Task: estimate the DFT-r2SCAN result for interstitial Pt in Ti2AlN (P63/mmc).
Answer: Pt Bader charge -3.61 e, magnetic moment on the Pt atom 0 Bohr magnetons, relaxation volume ΔV_rel 15.7 Å^3, closest Pt-Al contact 2.27 angstrom and closest Pt-Ti contact 2.81 angstrom